Simulation summary

[r²SCANh] PtMoO4 in I-4, No. 82: total magnetic moment per atom = 0.00 μB per atom
[DD-RSH-CAM] K4Ti3S14 in C2/c, No. 15: calculated electronic band gap = 2.43 eV
[r²SCAN] Mg6CdMnGa8Al8O32 in P1 (remark: the magnetic order is undecided): site magnetic moment (max.) = 4.11 Bohr magnetons, spontaneous magnetization = 0.11 T, magnetic energy difference ΔE = E_other − E_FM (lowest-energy other order) = 0.0 meV per magnetic atom
[PBEsol] Sr4Ag3As3I2 in R3m, No. 160: shear modulus G = 15 GPa, tensile modulus = 38 GPa